Simulation summary

| Compound | Symmetry | System | Method | Remark | Result |
|---|---|---|---|---|---|
| Y3PdAl5 | P-62m | - | hybrid DFT (HSE06) | - | density of states N(E) averaged over approximately EF ± 0.2 eV 0.243 states/eV per atom |
| RuCoNi | C2/m, monoclinic | (100) facet, 20.9-Å-thick slab | r2SCAN+rVV10 | - | density of states N(E) averaged over approximately EF ± 0.2 eV 1.153 states/eV per atom; spin polarization near the Fermi level -8.44 %; maximum local spin moment 2.054 Bohr magnetons |
| HfVS2Se2 | C2/m, monoclinic | 2D sheet, 2L | rVV10 | - | density of states N(E) averaged over approximately EF ± 0.2 eV 0.445 states/eV per atom; spin polarization near the Fermi level 85.73 %; maximum local spin moment 1.142 Bohr magnetons |
| Ti3TaRu4 | P4/mmm, tetragonal | (110) facet, 10.9-Å-thick slab | DFT-PBEsol | - | density of states N(E) averaged over approximately EF ± 0.2 eV 0.696 states/eV per atom |
| CaAg2Ga | R-3m, rhombohedral | - | r2SCAN+D3(BJ) | - | density of states N(E) averaged over approximately EF ± 0.2 eV 0.346 states/eV per atom; mean carrier speed at the Fermi energy 8.936 10⁵ m/s |
| LaRuSn | - | thin film exposing the (001) face, approximately 10 Å thick, indexed in the ordered unit cell, with Lu on the outermost La sites | HSEsol | - | density of states N(E) averaged over approximately EF ± 0.2 eV 0.438 states/eV per atom |
| Sc2Zr3N4 | P-3m1, trigonal | - | HISS | doubtful: the average over energy may be far from the value at the Fermi level itself, and can even change the other way | density of states N(E) averaged over approximately EF ± 0.2 eV 0.252 states/eV per atom |
| InGa3 | I4/mmm, tetragonal | (100) facet, 8.1-Å-thick slab | DFT (r2SCAN) | doubtful | density of states N(E) averaged over approximately EF ± 0.2 eV 0.326 states/eV per atom |
| FeIr4Rh3 | C2/m | - | optB88-vdW | - | density of states N(E) averaged over approximately EF ± 0.2 eV 1.191 states/eV per atom; spin polarization near the Fermi level 3.96 %; maximum local spin moment 2.737 Bohr magnetons |
| Ag3GaAl2 | Pmmn, orthorhombic | (010) facet, 13.1-Å-thick slab | DFT-PBEsol | - | density of states N(E) averaged over approximately EF ± 0.2 eV 0.244 states/eV per atom |
| Au5Ag6Ga | Immm, orthorhombic | (001) facet, 6.0-Å-thick slab | r2SCAN+SOC | doubtful | density of states N(E) averaged over approximately EF ± 0.2 eV 0.374 states/eV per atom |
| Mg3Pd | - | thin film exposing the (11-20) face, thickness ≈ 12 Å, Cd substituted for the outermost Mg | DFT (r2SCAN) | - | density of states N(E) averaged over approximately EF ± 0.2 eV 0.457 states/eV per atom |
| Ti2MoAu | P4/mmm, tetragonal | (110) facet, 4.5-Å-thick slab | DFT (r2SCAN) | - | density of states N(E) averaged over approximately EF ± 0.2 eV 0.842 states/eV per atom |
| Rb3O4F | I4/mmm, tetragonal | (100) facet, 4.0-Å-thick slab | r2SCAN+D3(BJ) | - | density of states N(E) averaged over approximately EF ± 0.2 eV 1.524 states/eV per atom |
| Fe6Co5Ni | - | thin film exposing the (10-10) face, ~10 Å thick ({211} of the parent cubic lattice) | DFT (r2SCAN) | - | density of states N(E) averaged over approximately EF ± 0.2 eV 0.553 states/eV per atom; spin polarization near the Fermi level -55.81 %; maximum local spin moment 3.278 Bohr magnetons |
| RhNi3 | Pm-3m | (111) surface, 4.1 Å film | HSEsol | doubtful: the run may have ended in a false, metastable or unconverged electronic or spin state | density of states N(E) averaged over approximately EF ± 0.2 eV 0.383 states/eV per atom; spin polarization near the Fermi level -23.28 %; maximum local spin moment 1.124 Bohr magnetons |
| YMnPdSi2 | I-4m2, tetragonal | (100) facet, 6.0-Å-thick slab | optB88-vdW | - | density of states N(E) averaged over approximately EF ± 0.2 eV 0.797 states/eV per atom; spin polarization near the Fermi level -5.95 %; maximum local spin moment 3.657 Bohr magnetons |
| VRh2Ga | I4/mmm | (100) surface, 5.9 Å film | hybrid DFT (HSE06) | - | density of states N(E) averaged over approximately EF ± 0.2 eV 0.468 states/eV per atom; spin polarization near the Fermi level 18.51 %; maximum local spin moment 2.204 Bohr magnetons |
| SrSc4Ni5 | P4/mmm, tetragonal | (110) facet, 4.5-Å-thick slab | DFT-PBEsol | - | density of states N(E) averaged over approximately EF ± 0.2 eV 0.786 states/eV per atom |
| MoIr5Al4 | P4/mmm, tetragonal | - | DFT-PBEsol | - | density of states N(E) averaged over approximately EF ± 0.2 eV 0.322 states/eV per atom |
| Co3Al4 | R-3m, rhombohedral | - | DFT (r2SCAN) | - | density of states N(E) averaged over approximately EF ± 0.2 eV 0.689 states/eV per atom |
| YCoSi | P4/nmm, tetragonal | (100) facet, 9.8-Å-thick slab | DFT-PBEsol | - | density of states N(E) averaged over approximately EF ± 0.2 eV 0.653 states/eV per atom |
| AgCu9 | P4/m | - | hybrid DFT (HSE06) | - | density of states N(E) averaged over approximately EF ± 0.2 eV 0.226 states/eV per atom |
| HfTa4Ir5 | P4/mmm, tetragonal | (110) facet, 6.1-Å-thick slab | DFT (r2SCAN) | - | density of states N(E) averaged over approximately EF ± 0.2 eV 0.814 states/eV per atom |